Q: What does r2SCAN+rVV10 shifted to the HSE06 gap give for rubidium silver bismuth chloride (Rb₂AgBiCl₆) (space group I4/m)?
A: The optical absorption edge at 1 μm⁻¹ (direct transitions only) is 3.96 eV, the theoretical excess of the optical onset over the energy gap is 0.80 eV, the optical absorption edge at 10 μm⁻¹ (direct transitions only) is 4.00 eV, the optical absorption coefficient for vertical transitions at a wavelength of 589 nm is 0.00 per μm and the limiting efficiency of a 0.5-micrometre-thick solar cell based on the direct absorption spectrum is 0.0 %.

Q: What does r2SCAN+rVV10 shifted to the HSE06 gap give for ZnKRb₂Br₅ (space group I4/mcm)?
A: The optical absorption edge at 1 μm⁻¹ (direct transitions only) is 4.97 eV, the theoretical excess of the optical onset over the energy gap is 0.17 eV, the optical absorption edge at 10 μm⁻¹ (direct transitions only) is 5.79 eV, the optical absorption coefficient for vertical transitions at a wavelength of 589 nm is 0.00 per μm and the limiting efficiency of a 0.5-micrometre-thick solar cell based on the direct absorption spectrum is 0.0 %.

Q: What does r2SCAN shifted to the HSE06 gap give for GaInSr₂O₅ (space group Cmc2₁)?
A: The optical absorption edge at 1 μm⁻¹ (direct transitions only) is 4.04 eV, the theoretical excess of the optical onset over the energy gap is 0.16 eV, the optical absorption edge at 10 μm⁻¹ (direct transitions only) is 5.00 eV, the optical absorption coefficient for vertical transitions at a wavelength of 589 nm is 0.00 per μm and the limiting efficiency of a 0.5-micrometre-thick solar cell based on the direct absorption spectrum is 0.0 %.

Q: What does r2SCAN shifted to the HSE06 gap give for hafnium oxysulfate (HfO(SO₄)) (space group Pnma)?
A: The optical absorption edge at 1 μm⁻¹ (direct transitions only) is 5.97 eV, the theoretical excess of the optical onset over the energy gap is 0.04 eV, the optical absorption edge at 10 μm⁻¹ (direct transitions only) is 6.02 eV, the optical absorption coefficient for vertical transitions at a wavelength of 589 nm is 0.00 per μm and the limiting efficiency of a 0.5-micrometre-thick solar cell based on the direct absorption spectrum is 0.0 %.

Task: estimate the r2SCAN+rVV10 shifted to the HSE06 gap result for GdDyH2I4 (space group P-6m2) (remark: 4f levels left out).
Answer: optical absorption edge at 1 μm⁻¹ (direct transitions only) 4.16 eV, theoretical excess of the optical onset over the energy gap 0.49 eV, optical absorption edge at 10 μm⁻¹ (direct transitions only) 4.74 eV, optical absorption coefficient for vertical transitions at a wavelength of 589 nm 0.00 per μm and limiting efficiency of a 0.5-micrometre-thick solar cell based on the direct absorption spectrum 0.0 %

Task: estimate the r2SCAN+rVV10 shifted to the HSE06 gap result for C₂₆H₃₈N₄NiO₄ (space group P-1).
Answer: optical absorption edge at 1 μm⁻¹ (direct transitions only) 3.15 eV, theoretical excess of the optical onset over the energy gap 0.08 eV, optical absorption edge at 10 μm⁻¹ (direct transitions only) 3.63 eV, optical absorption coefficient for vertical transitions at a wavelength of 589 nm 0.00 per μm and limiting efficiency of a 0.5-micrometre-thick solar cell based on the direct absorption spectrum 2.7 %

Q: What does r2SCAN shifted to the HSE06 gap give for CaHfTeO6 (space group P-31c)?
A: The optical absorption edge at 1 μm⁻¹ (direct transitions only) is 5.36 eV, the theoretical excess of the optical onset over the energy gap is 0.37 eV, the optical absorption edge at 10 μm⁻¹ (direct transitions only) is 5.90 eV, the optical absorption coefficient for vertical transitions at a wavelength of 589 nm is 0.00 per μm and the limiting efficiency of a 0.5-micrometre-thick solar cell based on the direct absorption spectrum is 0.0 %.

Q: What does r2SCAN shifted to the HSE06 gap give for NbYSrBaO₆ (space group P222)?
A: The optical absorption edge at 1 μm⁻¹ (direct transitions only) is 4.87 eV, the theoretical excess of the optical onset over the energy gap is 0.29 eV, the optical absorption edge at 10 μm⁻¹ (direct transitions only) is 5.09 eV, the optical absorption coefficient for vertical transitions at a wavelength of 589 nm is 0.00 per μm and the limiting efficiency of a 0.5-micrometre-thick solar cell based on the direct absorption spectrum is 0.0 %.

Task: estimate the r2SCAN shifted to the HSE06 gap result for MgCuP₂O₇ (space group C2).
Answer: optical absorption edge at 1 μm⁻¹ (direct transitions only) 4.04 eV, theoretical excess of the optical onset over the energy gap 0.10 eV, optical absorption edge at 10 μm⁻¹ (direct transitions only) 4.56 eV, optical absorption coefficient for vertical transitions at a wavelength of 589 nm 0.00 per μm and limiting efficiency of a 0.5-micrometre-thick solar cell based on the direct absorption spectrum 0.0 %

Q: What does r2SCAN shifted to the HSE06 gap give for HP-rubidium triborate?
A: The optical absorption edge at 1 μm⁻¹ (direct transitions only) is 8.48 eV, the theoretical excess of the optical onset over the energy gap is 0.87 eV, the optical absorption edge at 10 μm⁻¹ (direct transitions only) is 9.11 eV, the optical absorption coefficient for vertical transitions at a wavelength of 589 nm is 0.00 per μm and the limiting efficiency of a 0.5-micrometre-thick solar cell based on the direct absorption spectrum is 0.0 %.

Task: estimate the r2SCAN shifted to the HSE06 gap result for AcSnF7 (space group P21).
Answer: optical absorption edge at 1 μm⁻¹ (direct transitions only) 7.81 eV, theoretical excess of the optical onset over the energy gap 0.26 eV, optical absorption edge at 10 μm⁻¹ (direct transitions only) 8.51 eV, optical absorption coefficient for vertical transitions at a wavelength of 589 nm 0.00 per μm and limiting efficiency of a 0.5-micrometre-thick solar cell based on the direct absorption spectrum 0.0 %

Q: What does r2SCAN+rVV10 shifted to the HSE06 gap give for La₂NICl₂ (space group C2/m)?
A: The optical absorption edge at 1 μm⁻¹ (direct transitions only) is 3.28 eV, the theoretical excess of the optical onset over the energy gap is 0.30 eV, the optical absorption edge at 10 μm⁻¹ (direct transitions only) is 4.03 eV, the optical absorption coefficient for vertical transitions at a wavelength of 589 nm is 0.00 per μm and the limiting efficiency of a 0.5-micrometre-thick solar cell based on the direct absorption spectrum is 2.2 %.

Q: What does r2SCAN+rVV10 shifted to the HSE06 gap give for PuCu₂RbBr₆ (space group R-3)?
A: The optical absorption edge at 1 μm⁻¹ (direct transitions only) is 3.02 eV, the theoretical excess of the optical onset over the energy gap is 0.13 eV, the optical absorption edge at 10 μm⁻¹ (direct transitions only) is 3.11 eV, the optical absorption coefficient for vertical transitions at a wavelength of 589 nm is 0.00 per μm and the limiting efficiency of a 0.5-micrometre-thick solar cell based on the direct absorption spectrum is 4.2 %.

Task: estimate the r2SCAN+rVV10 shifted to the HSE06 gap result for C₇H₇Cl₂N (space group P2₁/c).
Answer: optical absorption edge at 1 μm⁻¹ (direct transitions only) 5.19 eV, theoretical excess of the optical onset over the energy gap 0.14 eV, optical absorption edge at 10 μm⁻¹ (direct transitions only) 5.29 eV, optical absorption coefficient for vertical transitions at a wavelength of 589 nm 0.00 per μm and limiting efficiency of a 0.5-micrometre-thick solar cell based on the direct absorption spectrum 0.0 %

Task: estimate the r2SCAN shifted to the HSE06 gap result for Ti₂Cu₂La₂Ba₂O₁₁ (space group P4/mmm).
Answer: optical absorption edge at 1 μm⁻¹ (direct transitions only) 3.28 eV, theoretical excess of the optical onset over the energy gap 0.62 eV, optical absorption edge at 10 μm⁻¹ (direct transitions only) 3.35 eV, optical absorption coefficient for vertical transitions at a wavelength of 589 nm 0.00 per μm and limiting efficiency of a 0.5-micrometre-thick solar cell based on the direct absorption spectrum 1.8 %

Task: estimate the r2SCAN shifted to the HSE06 gap result for Cs₃NpO₄(OH)₂·3H₂O (space group C2/c).
Answer: optical absorption edge at 1 μm⁻¹ (direct transitions only) 4.67 eV, theoretical excess of the optical onset over the energy gap 0.83 eV, optical absorption edge at 10 μm⁻¹ (direct transitions only) 4.85 eV, optical absorption coefficient for vertical transitions at a wavelength of 589 nm 0.00 per μm and limiting efficiency of a 0.5-micrometre-thick solar cell based on the direct absorption spectrum 0.0 %

Q: What does r2SCAN+rVV10 shifted to the HSE06 gap give for C₁₈H₁₄ClN₃ (space group P-1)?
A: The optical absorption edge at 1 μm⁻¹ (direct transitions only) is 2.96 eV, the theoretical excess of the optical onset over the energy gap is 0.10 eV, the optical absorption edge at 10 μm⁻¹ (direct transitions only) is 3.36 eV, the optical absorption coefficient for vertical transitions at a wavelength of 589 nm is 0.00 per μm and the limiting efficiency of a 0.5-micrometre-thick solar cell based on the direct absorption spectrum is 4.6 %.

Task: estimate the r2SCAN+rVV10 shifted to the HSE06 gap result for Pm₃CeRb₄S₈ (space group R-3m) (remark: 4f levels left out).
Answer: optical absorption edge at 1 μm⁻¹ (direct transitions only) 5.16 eV, theoretical excess of the optical onset over the energy gap 2.31 eV, optical absorption edge at 10 μm⁻¹ (direct transitions only) 5.30 eV, optical absorption coefficient for vertical transitions at a wavelength of 589 nm 0.00 per μm and limiting efficiency of a 0.5-micrometre-thick solar cell based on the direct absorption spectrum 2.4 %

Q: What does r2SCAN+rVV10 shifted to the HSE06 gap give for ThTlLiSe₃ (space group Cmcm)?
A: The optical absorption edge at 1 μm⁻¹ (direct transitions only) is 3.17 eV, the theoretical excess of the optical onset over the energy gap is 0.56 eV, the optical absorption edge at 10 μm⁻¹ (direct transitions only) is 3.39 eV, the optical absorption coefficient for vertical transitions at a wavelength of 589 nm is 0.00 per μm and the limiting efficiency of a 0.5-micrometre-thick solar cell based on the direct absorption spectrum is 2.8 %.

Q: What does r2SCAN+U shifted to the HSE06 gap give for manganese(IV) carbonate (Mn(CO₃)₂) (space group P2₁/c)?
A: The optical absorption edge at 1 μm⁻¹ (direct transitions only) is 3.02 eV, the theoretical excess of the optical onset over the energy gap is 0.07 eV, the optical absorption edge at 10 μm⁻¹ (direct transitions only) is 3.11 eV, the optical absorption coefficient for vertical transitions at a wavelength of 589 nm is 0.00 per μm and the limiting efficiency of a 0.5-micrometre-thick solar cell based on the direct absorption spectrum is 4.1 %.

Task: estimate the r2SCAN shifted to the HSE06 gap result for orthorhombic calcium metatantalate.
Answer: optical absorption edge at 1 μm⁻¹ (direct transitions only) 5.30 eV, theoretical excess of the optical onset over the energy gap 0.15 eV, optical absorption edge at 10 μm⁻¹ (direct transitions only) 5.49 eV, optical absorption coefficient for vertical transitions at a wavelength of 589 nm 0.00 per μm and limiting efficiency of a 0.5-micrometre-thick solar cell based on the direct absorption spectrum 0.0 %

Q: What does r2SCAN shifted to the HSE06 gap give for Ca3WO6 (space group P21/c)?
A: The optical absorption edge at 1 μm⁻¹ (direct transitions only) is 4.96 eV, the theoretical excess of the optical onset over the energy gap is 0.26 eV, the optical absorption edge at 10 μm⁻¹ (direct transitions only) is 5.12 eV, the optical absorption coefficient for vertical transitions at a wavelength of 589 nm is 0.00 per μm and the limiting efficiency of a 0.5-micrometre-thick solar cell based on the direct absorption spectrum is 0.0 %.

Q: What does r2SCAN+U shifted to the HSE06 gap give for lithium chromium pyrophosphate (LiCrP₂O₇) (space group C2)?
A: The optical absorption edge at 1 μm⁻¹ (direct transitions only) is 5.10 eV, the theoretical excess of the optical onset over the energy gap is 0.03 eV, the optical absorption edge at 10 μm⁻¹ (direct transitions only) is 6.17 eV, the optical absorption coefficient for vertical transitions at a wavelength of 589 nm is 0.00 per μm and the limiting efficiency of a 0.5-micrometre-thick solar cell based on the direct absorption spectrum is 0.0 %.

Task: estimate the r2SCAN shifted to the HSE06 gap result for PdCuSrF₆ (space group P312).
Answer: optical absorption edge at 1 μm⁻¹ (direct transitions only) 4.14 eV, theoretical excess of the optical onset over the energy gap 0.03 eV, optical absorption edge at 10 μm⁻¹ (direct transitions only) 4.72 eV, optical absorption coefficient for vertical transitions at a wavelength of 589 nm 0.00 per μm and limiting efficiency of a 0.5-micrometre-thick solar cell based on the direct absorption spectrum 0.0 %

Task: estimate the r2SCAN+rVV10 shifted to the HSE06 gap result for C6H8Br2O2S (space group P-1).
Answer: optical absorption edge at 1 μm⁻¹ (direct transitions only) 4.33 eV, theoretical excess of the optical onset over the energy gap 0.00 eV, optical absorption edge at 10 μm⁻¹ (direct transitions only) 4.35 eV, optical absorption coefficient for vertical transitions at a wavelength of 589 nm 0.00 per μm and limiting efficiency of a 0.5-micrometre-thick solar cell based on the direct absorption spectrum 0.0 %

Task: estimate the r2SCAN+U+rVV10 shifted to the HSE06 gap result for InMnPbCl₅ (space group C2/c).
Answer: optical absorption edge at 1 μm⁻¹ (direct transitions only) 4.20 eV, theoretical excess of the optical onset over the energy gap 0.12 eV, optical absorption edge at 10 μm⁻¹ (direct transitions only) 4.41 eV, optical absorption coefficient for vertical transitions at a wavelength of 589 nm 0.00 per μm and limiting efficiency of a 0.5-micrometre-thick solar cell based on the direct absorption spectrum 0.0 %

Task: estimate the r2SCAN shifted to the HSE06 gap result for rubidium barium phosphate (RbBaPO₄) (space group Pnma).
Answer: optical absorption edge at 1 μm⁻¹ (direct transitions only) 7.34 eV, theoretical excess of the optical onset over the energy gap 0.38 eV, optical absorption edge at 10 μm⁻¹ (direct transitions only) 7.95 eV, optical absorption coefficient for vertical transitions at a wavelength of 589 nm 0.00 per μm and limiting efficiency of a 0.5-micrometre-thick solar cell based on the direct absorption spectrum 0.0 %

Q: What does r2SCAN+rVV10 shifted to the HSE06 gap give for C₁₅H₁₀BrClO₃S (space group P-1)?
A: The optical absorption edge at 1 μm⁻¹ (direct transitions only) is 4.05 eV, the theoretical excess of the optical onset over the energy gap is 0.05 eV, the optical absorption edge at 10 μm⁻¹ (direct transitions only) is 4.32 eV, the optical absorption coefficient for vertical transitions at a wavelength of 589 nm is 0.00 per μm and the limiting efficiency of a 0.5-micrometre-thick solar cell based on the direct absorption spectrum is 0.0 %.

Task: estimate the r2SCAN+rVV10 shifted to the HSE06 gap result for CaH₃SBr₃ (space group Cm).
Answer: optical absorption edge at 1 μm⁻¹ (direct transitions only) 5.77 eV, theoretical excess of the optical onset over the energy gap 0.17 eV, optical absorption edge at 10 μm⁻¹ (direct transitions only) 6.02 eV, optical absorption coefficient for vertical transitions at a wavelength of 589 nm 0.00 per μm and limiting efficiency of a 0.5-micrometre-thick solar cell based on the direct absorption spectrum 0.0 %

Q: What does r2SCAN shifted to the HSE06 gap give for Si2N3H (space group Cmc21)?
A: The optical absorption edge at 1 μm⁻¹ (direct transitions only) is 7.17 eV, the theoretical excess of the optical onset over the energy gap is 0.59 eV, the optical absorption edge at 10 μm⁻¹ (direct transitions only) is 7.46 eV, the optical absorption coefficient for vertical transitions at a wavelength of 589 nm is 0.00 per μm and the limiting efficiency of a 0.5-micrometre-thick solar cell based on the direct absorption spectrum is 0.0 %.

Task: estimate the r2SCAN+rVV10 shifted to the HSE06 gap result for NaRb₂Br₃ (space group C2/c).
Answer: optical absorption edge at 1 μm⁻¹ (direct transitions only) 5.35 eV, theoretical excess of the optical onset over the energy gap 0.07 eV, optical absorption edge at 10 μm⁻¹ (direct transitions only) 6.18 eV, optical absorption coefficient for vertical transitions at a wavelength of 589 nm 0.00 per μm and limiting efficiency of a 0.5-micrometre-thick solar cell based on the direct absorption spectrum 0.0 %

Task: estimate the r2SCAN+rVV10 shifted to the HSE06 gap result for actinium chloride (AcCl₃) (space group P6₃/m).
Answer: optical absorption edge at 1 μm⁻¹ (direct transitions only) 6.92 eV, theoretical excess of the optical onset over the energy gap 0.55 eV, optical absorption edge at 10 μm⁻¹ (direct transitions only) 7.28 eV, optical absorption coefficient for vertical transitions at a wavelength of 589 nm 0.00 per μm and limiting efficiency of a 0.5-micrometre-thick solar cell based on the direct absorption spectrum 0.0 %